formula & space group & theory & volume [Å³/atom] \\
\hline
AgCu & P63/mmc & PBEsol & 16 \\